Calculated properties

low-density amorphous InGaZnO₄ (5.53 g/cm³), O atom (bonded to 1 In, 1 Ga and 1 Zn; 3.42 Å from the defect) at interstitial H (charge +1; as a hydroxyl; nearest metals Zn at 2.4 Å, Ga at 2.7 Å, Zn at 2.8 Å, Ga at 2.8 Å and Zn at 2.9 Å); DFT-r2SCAN (remark: such values missed their lab check; a learned potential made the glass; the sign means little, as η is near 1); ¹⁷O quadrupole coupling C_Q (eQV_zz/h) 4.76 MHz; electric-field-gradient (EFG) asymmetry η 0.92
α-cristobalite SiO₂(101) slab bearing 4.9 single silanols (≡Si-OH) per square nanometer of surface, band of the Si-O stretch of OH bonded to La and Si (one mode per cell) at the reacting site after the step La-O-H* + Hf(NMe2)4 → La-O-Hf(NMe2)3* + HNMe2 (earlier: LaCp3 binds at O-H and loses Cp as CpH, then H2O replaces the grafted group's Cp with OH, releasing CpH (twice)), cell area 1.6 nm²; DFT-PBEsol (remark: such values missed their lab check in r2SCAN+rVV10; another conformer than in r2SCAN+rVV10; other bonds also changed, which the equation doesn't show; the product may have lower forms); ω_harm 861 cm^-1